When an ordered monolayer of the thiol C11H24OS (R-SH → RS* + H*, R = 11-hydroxyundecyl, H* on a surface anion) on adsorbate-free α-Al2O3(0001) (grafting density 2.56 molecules/nm², 1 per simulation cell) is calculated with optB88-vdW on rev-vdW-DF2 geometries (remark: not checked against measurements), the grafting energy per molecule from the vapour onto the ungrafted surface (favourable when negative) is -2.72 eV.

When an ordered monolayer of the alkyne C8H6 (R-C≡CH → RCC* + ½ H2, R = phenyl) on bare Cu(111) (4.55 molecules per nm², 2 per cell) is calculated with BEEF-vdW on rev-vdW-DF2 geometries (remark: not checked against measurements), the grafting energy per molecule from the vapour onto the ungrafted surface (favourable when negative) is -0.57 eV and the work function Φ of the uncoated substrate is 4.99 eV.

When an ordered monolayer of the thiol C8H18S (R-SH → RS* + ½ H2, R = octyl) on bare Mo(110) (4.09 molecules per nm², 2 per cell) is calculated with optB88-vdW on rev-vdW-DF2 geometries (remark: not checked against measurements), the grafting energy per molecule from the vapour onto the ungrafted surface (favourable when negative) is -3.26 eV.